First-principles data

Hg₆Te₅Se (Pm, #6) was studied in PET-OMat-S+D3(BJ) (machine-learned potential), where its E_mix (ref. HgSe and HgTe, both R3m) equals 3.940 meV/atom.
Within SOGGA11-X, Hg₃Te₂Se (Pm, #6) (remark: doubtful: it includes the strain energy of another functional's geometry) is found to have an E_mix (ref. HgSe and HgTe, both R3m) of 11.41 meV/atom.